r²SCAN+U predicts that ScPuF6 [Fm-3m] has an other spins edge below the valence band top of 4.31 eV and an other spins edge above the conduction band bottom of 1.25 eV.

r²SCAN+rVV10 gives C$_{9}$H$_{12}$CuN$_{2}$O$_{7}$ [P-1, No. 2] an other spins edge below the valence band top of 0.04 eV and an other spins edge above the conduction band bottom of 0.57 eV.

DFT-r2SCAN gives RhGdTe [F-43m, No. 216] an other spins edge below the valence band top of 0.22 eV and an other spins edge above the conduction band bottom of 0.34 eV.

DFT-r2SCAN gives PtAuF6 [P-1] an other spins edge below the valence band top of 0.15 eV and an other spins edge above the conduction band bottom of 1.21 eV.

r²SCAN+U predicts that PuTl$_{2}$NaCl$_{6}$ [P2$_{1}$/c, No. 14] has an other spins edge below the valence band top of 1.27 eV and an other spins edge above the conduction band bottom of 1.56 eV.

r²SCAN+U gives ordered Na$_{1.5}$Li$_{0.5}$MnO$_{3}$ [C2/m, No. 12] an other spins edge below the valence band top of 0.34 eV and an other spins edge above the conduction band bottom of 0.93 eV.

r²SCAN+U predicts that NiBi$_{2}$TlO$_{6}$ [R3, No. 146] has an other spins edge below the valence band top of 0.14 eV and an other spins edge above the conduction band bottom of 1.89 eV.

r²SCAN+U predicts that K3Fe2O4 [Fdd2] has an other spins edge below the valence band top of 1.28 eV and an other spins edge above the conduction band bottom of 0.06 eV.

r²SCAN+U predicts that WZnF$_{6}$ [R-3, No. 148] has an other spins edge below the valence band top of 2.95 eV and an other spins edge above the conduction band bottom of 1.03 eV.

r²SCAN+rVV10 predicts that C$_{4}$H$_{4}$CuO$_{6}$ [P2$_{1}$2$_{1}$2, No. 18] has an other spins edge below the valence band top of 0.43 eV and an other spins edge above the conduction band bottom of 2.59 eV.

r²SCAN+U gives CuAg$_{6}$F$_{8}$ [C2/m, No. 12] an other spins edge below the valence band top of 0.00 eV and an other spins edge above the conduction band bottom of 0.02 eV.

r²SCAN+U gives V4O5F7 [P1] an other spins edge below the valence band top of 1.65 eV and an other spins edge above the conduction band bottom of 0.71 eV.

r²SCAN+rVV10 predicts that UCdBa$_{2}$S$_{5}$ [Cmc2$_{1}$, No. 36] has an other spins edge below the valence band top of 1.37 eV and an other spins edge above the conduction band bottom of 0.49 eV.

r²SCAN+U predicts that KLi2NpBr6 [R3] has an other spins edge below the valence band top of 1.30 eV and an other spins edge above the conduction band bottom of 0.80 eV.

r²SCAN+rVV10 gives K3GdAt6 [C2] an other spins edge below the valence band top of 0.07 eV and an other spins edge above the conduction band bottom of 0.84 eV.

r²SCAN+U gives V$_{3}$Ti$_{3}$Fe$_{2}$Li$_{4}$O$_{16}$ [P1, No. 1] an other spins edge below the valence band top of 1.64 eV and an other spins edge above the conduction band bottom of 0.69 eV.